a mean-field microkinetic model on r²SCAN+rVV10//rev-vdW-DF2 (worse than guessing on published processes) predicts that thermal atomic layer deposition of Ru on Ru(10-11) using CpRu(CO)2Et and O2 (doses: 10 Pa for 2 s then 100 Pa for 10 s, with 5 s purges) (remark: this model missed its lab check; the model has no sink for the precursor's carbon, so any that stays limits growth; saturation is unsure, as dense layers rebuild the surface) has a T_min of the ALD window (scan range 50–400 °C) of 225 °C.
a mean-field microkinetic model on optB88-vdW//rev-vdW-DF2 (worse than guessing on published processes) predicts that thermal ALD of Pt on Pt(111) from PtF6, then HCHO (doses: 10 Pa for 2 s then 100 Pa for 10 s, with 5 s purges) (remark: this model missed its lab check; near this end, the outcome rests on a by-product's vapour pressure, which is very unsure) has a T_min of the ALD window (scan range 50–400 °C) of 125 °C.